r2SCAN predicts that BaF₆Ga (space group No. 166) has a shear modulus of 12.8 GPa, a Young's modulus of 36.0 GPa, a Poisson ratio of 0.40, a density of 4.72 g/cm³, a hydrostatic bulk modulus of 60.8 GPa and a universal anisotropy index of 11.